Simulation summary

At the DFT-LDA level, Ca3Mg7Zn2 (C2/m) shows a DOS within ~0.4 eV of EF of 0.574 states/eV per atom.
According to r2SCAN meta-GGA, Pb substituting for Sc in rock-salt ScN (Fm-3m) (1 in 16) has a DOS within ~0.4 eV of EF of 0.142 states/eV per atom.
According to r2SCAN meta-GGA, Cd on the Ga site (12-fold site) in YGa₃ (R3̄m) (1 in 36) has a DOS within ~0.4 eV of EF of 0.299 states/eV per atom.
At the GGA-PBEsol level, a neutral vacant Ta site in TaV₂Ru (F4̄3m) (32-atom cell) shows a DOS within ~0.4 eV of EF of 0.911 states/eV per atom.
According to SCAN+rVV10, WPtAg (P4/nmm) has a DOS within ~0.4 eV of EF of 0.402 states/eV per atom.
According to GGA-PBEsol, Mn4GeS8 (F-43m) has a DOS within ~0.4 eV of EF of 0.366 states/eV per atom, a spin polarisation of the electronic states near the Fermi level of 31.48 %, a Voigt–Reuss–Hill shear modulus of 47.91 GPa, an E_Hill of 121.6 GPa, an elastic constant C11 of 140.9 GPa and an elastic constant C12 of 61.38 GPa.
According to GGA-PBEsol, RuCo₂Ni₂Al₅ (Amm2) has a DOS within ~0.4 eV of EF of 0.477 states/eV per atom, a spin polarisation of the electronic states near the Fermi level of 0.96 % and a maximum site-projected spin moment of 0.170 Bohr magnetons.
At the r2SCAN+D3(BJ) level, neutral O in an interstitial position in HfZr₆N₇ (C2/m) (28-atom cell) shows a DOS within ~0.4 eV of EF of 0.270 states/eV per atom.
According to r2SCAN meta-GGA, P on the B site in Mn₂B (I4/mcm) (1 in 8) has a DOS within ~0.4 eV of EF of 0.994 states/eV per atom.
At the GGA-PBEsol level, a neutral vacant Hf site (site 1 of 2) in Hf₂TiMo₃N₆ (P1) (36-atom cell) shows a DOS within ~0.4 eV of EF of 0.331 states/eV per atom.
At the DFT-LDA level, a neutral vacant Sn site (site 2 of 6) in CdSn₆ZnO₈ (Pm) (32-atom cell) shows a DOS within ~0.4 eV of EF of 0.132 states/eV per atom.
At the GGA-PBEsol level, NbTaW₇ (Fmm2) shows a DOS within ~0.4 eV of EF of 0.409 states/eV per atom and an excess enthalpy over a mechanical mixture of I4/mmm NbW₈ and I4/mmm NbTa₈ of -33.35 meV per atom.
At the r2SCAN meta-GGA level, Pt2SbSe3 (P-3) shows a DOS within ~0.4 eV of EF of 0.372 states/eV per atom.
At the r2SCAN+rVV10 level, Mn substituting for Pt (site 2 of 2) in CoPt3Ni4 (P4/mmm) (8.33% Mn) shows a DOS within ~0.4 eV of EF of 0.916 states/eV per atom, a spin polarisation of the electronic states near the Fermi level of -60.51 % and a maximum site-projected spin moment of 3.983 Bohr magnetons.
According to r2SCAN+SOC, a neutral vacant Bi site (6-fold site) in Rh₃Bi₂S₂ (R3̄m) (28-atom cell) has a DOS within ~0.4 eV of EF of 0.582 states/eV per atom.
At the HSE12 level, a neutral native Rh interstitial in YRhPtSi₂ (I4̄m2) (25-atom cell) shows a DOS within ~0.4 eV of EF of 0.303 states/eV per atom.
According to r2SCAN+rVV10, a neutral native Sn interstitial in Ti₆Sn₂O (P3̄m1) (27-atom cell) has a DOS within ~0.4 eV of EF of 0.793 states/eV per atom.
At the DFT-LDA level, a neutral vacant Zn site (site 1 of 2) in CaAu₆Zn₆ (C2/m) (26-atom cell) shows a DOS within ~0.4 eV of EF of 0.299 states/eV per atom.
According to r2SCAN meta-GGA, a neutral vacant Cu site in Sc₂PdCu (Fm3̄m) (32-atom cell) has a DOS within ~0.4 eV of EF of 0.693 states/eV per atom.
At the SOGGA level, TaCuGe₂ (P4/nmm) shows a DOS within ~0.4 eV of EF of 0.275 states/eV per atom.
At the MS1 level, Mg3Hf2TaN6 (C2/m) shows a DOS within ~0.4 eV of EF of 0.159 states/eV per atom.
At the HISS level, Mg₂PtAg₃ (P2/m) shows a DOS within ~0.4 eV of EF of 0.241 states/eV per atom.
At the r2SCAN meta-GGA level, a neutral vacant Sc site in C15 ScCo₂ (24-atom cell) shows a DOS within ~0.4 eV of EF of 0.843 states/eV per atom, a spin polarisation of the electronic states near the Fermi level of -55.68 %, a net magnetic moment of the simulation cell (spin only) of 19.19 Bohr magnetons and a maximum site-projected spin moment of 1.790 Bohr magnetons.
At the r2SCAN meta-GGA level, IrRhZnSi (F-43m) shows a DOS within ~0.4 eV of EF of 0.430 states/eV per atom.
According to GGA-PBEsol, a neutral Ag vacancy (site 1 of 4) in Ag3Cu (P4/mmm) (32-atom cell) has a DOS within ~0.4 eV of EF of 0.304 states/eV per atom.
According to r2SCAN meta-GGA, PdIn₂ (Fddd) has a DOS within ~0.4 eV of EF of 0.337 states/eV per atom.
At the r2SCAN+rVV10 level, Rh on the Co site in Hf₃Co (Cmcm) (16.7% Rh) shows a DOS within ~0.4 eV of EF of 1.092 states/eV per atom.
According to BEEF-vdW, neutral antisite Rh on the Zn sublattice in Rh₄CuZnGa₂ (P4/mmm) (32-atom cell) has a DOS within ~0.4 eV of EF of 0.735 states/eV per atom.
According to vdW-DF-C09, Hf on the Zr site (8-fold site) in Zr₄MnRh₃ (P4/mmm) (1 in 16) has a DOS within ~0.4 eV of EF of 0.788 states/eV per atom.
According to r2SCAN+rVV10, Ir on the Co site (next to 9 Co and 3 Cu) in Co₃Ni₃Cu₄ (P3m1) (16.7% Ir) has a DOS within ~0.4 eV of EF of 0.733 states/eV per atom, a spin polarisation of the electronic states near the Fermi level of -51.47 %, a net magnetic moment of the simulation cell (spin only) of 13.08 Bohr magnetons and a maximum site-projected spin moment of 1.996 Bohr magnetons.
According to HSE06 hybrid DFT, In substituting for V in VPd3 (Pm-3m) (1 in 8) has a DOS within ~0.4 eV of EF of 0.544 states/eV per atom, a spin polarisation of the electronic states near the Fermi level of 37.14 % and a maximum site-projected spin moment of 2.147 Bohr magnetons.
At the r2SCAN+SOC level, Ba2PtCuSb2 (P-6m2) (remark: doubtful) shows a DOS within ~0.4 eV of EF of 0.364 states/eV per atom.